Computed values

[r2SCAN+rVV10] InPa3O8 [R-3m]: mass per unit volume = 8.74 g/cc, ΔE vs. competing phases = 115 meV atom⁻¹, cohesive energy = 7.25 eV/atom